- platinum niobium sulfide PtNb₂S₆ [#12], under 4.5 GPa: r²SCAN+D3(BJ) longest distance from Pt to its first shell of neighbours 2.322 Å, change in volume -7.756 %